{"compound": "TiHf2N4", "space_group": "Pbam", "method": "r²SCAN", "heat of formation [eV atom⁻¹]": -1.76}
{"compound": "ZrAu4O4", "space_group": "P1", "method": "r²SCAN", "heat of formation [eV atom⁻¹]": -1.24}